{"compound": "Ba2SrTiSn2O9", "space_group": "P-3m1", "method": "DFT-HSE06", "reciprocal of the direction-averaged inverse hole effective mass [mₑ]": 1.068, "modulus of rigidity (Hill average) [GPa]": 105.9, "polycrystalline Young's modulus (Hill) [GPa]": 263.2, "elastic stiffness constant C11 [GPa]": 314.6, "elastic stiffness constant C12 [GPa]": 100.7, "elastic stiffness constant C13 [GPa]": 97.86}
{"compound": "tetragonal Li5PSe", "space_group": "P4/mmm", "method": "DFT-PBEsol", "remark": "doubtful", "reciprocal of the direction-averaged inverse hole effective mass [mₑ]": 0.449}
{"compound": "tetragonal CuBiO4", "space_group": "I-4", "method": "DFT-r2SCAN", "remark": "doubtful", "reciprocal of the direction-averaged inverse hole effective mass [mₑ]": 3.514}
{"compound": "orthorhombic InAlPSb", "space_group": "P222_1", "method": "PBEsol+D3(BJ)+SOC", "remark": "doubtful: the gap is so narrow that the bands may be inverted", "reciprocal of the direction-averaged inverse hole effective mass [mₑ]": 0.122}
{"compound": "tetragonal YCuS2", "space_group": "P-42_1m", "method": "DFT-PBEsol", "reciprocal of the direction-averaged inverse hole effective mass [mₑ]": 1.121, "modulus of rigidity (Hill average) [GPa]": 29.35, "polycrystalline Young's modulus (Hill) [GPa]": 78.97, "elastic stiffness constant C11 [GPa]": 117.2, "elastic stiffness constant C12 [GPa]": 76.69, "elastic stiffness constant C13 [GPa]": 67.53}
{"compound": "La2Lu2S4TeSe", "space_group": "C2", "method": "rev-vdW-DF2", "reciprocal of the direction-averaged inverse hole effective mass [mₑ]": 0.836}
{"compound": "KLi2Sb", "space_group": "Fm-3m", "method": "DFT-r2SCAN", "reciprocal of the direction-averaged inverse hole effective mass [mₑ]": 0.273}
{"compound": "rhombohedral Cs2Rb2BeAs2", "space_group": "R-3m", "method": "BEEF-vdW", "reciprocal of the direction-averaged inverse hole effective mass [mₑ]": 1.565, "modulus of rigidity (Hill average) [GPa]": 5.05, "polycrystalline Young's modulus (Hill) [GPa]": 13.32, "elastic stiffness constant C11 [GPa]": 20.94, "elastic stiffness constant C12 [GPa]": 8.87, "elastic stiffness constant C13 [GPa]": 6.28}